crystal  symmetry  functional  remark  energy of mixing from Cs2AgPbCl6 and Cs2AgPbBr6 in the I4/m structure [meV/atom]
AgBr3Cl3Cs2Pb  Fmm2  rev-vdW-DF2  doubtful: it includes the strain energy of another functional's geometry  4.482